First-principles data

Ca2Ni2Zn intermetallic in Immm / DFT-r2SCAN / E_f -0.20 eV per atom
HfZr2N4 in Pnma / DFT-r2SCAN / E_f -1.78 eV per atom
B20 CoSi / DFT-r2SCAN / E_f -0.48 eV per atom [observed: formation enthalpy = -100 kJ/mol (298 K)]
Na2PdH2 (sodium palladium hydride) in I4/mmm / DFT-r2SCAN / E_f -0.32 eV per atom